Calculated properties

TiCl4 + SiH4 → Ti(SiH3)Cl3 + HCl (silylation, gas phase); PBE0-D3(BJ)//ωB97X-D3(BJ) (remark: not checked against measurements); H(products) − H(reactants) at 298 K: 150.9 kJ mol⁻¹